Computed values

Compound & Symmetry & Method & Net moment [μB per atom] \\
\hline
tetragonal Co2 Pt1 Re1 & I-4m2, no. 119 & DFT-r2SCAN & 0.00 \\